DFT results

Formula; Space group; Functional; Remark; Result
Sr₂Pt₃ZnGa₄; P4̄m2; r2SCAN meta-GGA; -; DOS at the Fermi level (SOC included) 0.47 per eV per atom
Y₅SiTe₄; I4/m; r²SCAN+rVV10; -; "nearest-neighbour bond length d(Y–Si) 2.79 Å; nearest-neighbour bond length d(Y–Te) 3.05 Å"
C₁₀H₈Br₂N₂Pb; C2/c; r²SCAN+rVV10; -; "nitrogen electric field gradient (Vzz) -7.17 ×10²¹ V/m²; N quadrupolar asymmetry parameter ηQ 0.11; modulus of the nitrogen nuclear quadrupole coupling e²Qq/h 3.54 MHz; highest pure quadrupole resonance frequency of nitrogen 2.75 MHz; lead electric field gradient (Vzz) -14.0 ×10²¹ V/m²; Pb quadrupolar asymmetry parameter ηQ 0.36"
Si₂BP; I4̄2d; r2SCAN meta-GGA; -; calculated minimum direct band gap 0.55 eV
La₂Co₂GeSi; P4mm; r2SCAN meta-GGA; metallic, and in good metals electrons carry most of the heat; "bulk modulus divided by modulus of rigidity 1.70; vl 3.89 km s⁻¹; transverse elastic wave velocity vt 2.24 km s⁻¹; mean sound velocity vm 2.48 km s⁻¹; characteristic Debye temperature Θ 270 K; lower limit of lattice thermal conductivity 0.62 W/mK"
FeGa₂VO₆; C2/c; r²SCAN+U; -; net magnetic moment μ 0.00 Bohr magnetons per atom
Ca₂ZrTaN₄; P2/m; r2SCAN meta-GGA; -; "dip position in the reflection spectrum 720 nm; reflectance R(λ_dip) 3 %"
Y3Cu6Sn5; Immm; r2SCAN meta-GGA; -; bulk modulus B0 94 GPa
TlBiVBr₆; P3̄1c; r²SCAN+U+rVV10 shifted to the HSE06 gap; -; "zero-frequency electronic refractive index 2.10; ion-clamped dielectric constant 4.42; index of refraction n for 589 nm light 2.21; long-wavelength birefringence 0.041; optical anisotropy Δn (589 nm) 0.050; Abbe's number 14"
CaZrV₂O₇; C2; r²SCAN+U; -; "me*[010] 2.1 m_e; electron effective mass at 3° from the c axis 2.3 m_e; me* at 3° from the (100) plane normal 2.9 m_e"
Zr₂(AsO₄)₂(SO₄); Cc; r2SCAN meta-GGA; -; "energy above the convex hull 0.0 meV per atom; atomization energy per atom 5.41 eV/atom; ρ 3.28 g/cm³"
ordered RaTe₀.₅Se₀.₅; R3̄m; r²SCAN+rVV10; -; "calculated minimum direct band gap 2.40 eV; calculated band gap with SOC 1.96 eV"
LaPd₂In₂; P2₁/m; r2SCAN meta-GGA; -; "elastic constant C11 127 GPa; elastic constant C12 61.2 GPa; elastic constant C13 84.2 GPa; elastic constant C22 131 GPa; elastic constant C23 78.6 GPa; elastic constant C33 104 GPa"
Sc₄RuPt₃; P4/mmm; r2SCAN meta-GGA; -; "lightness (L*) 74; CIELAB red-green coordinate a* 8; CIE 1976 b* coordinate 15; chroma (C*ab) 17"
eskolaite (Cr₂O₃); -; r²SCAN+U; -; VB1–VB2 splitting in the spin channel of the VBM 0.00 eV
Ca₂BN₂Cl; R3̄m; r2SCAN meta-GGA; -; energy separation between the two highest valence bands 0.38 eV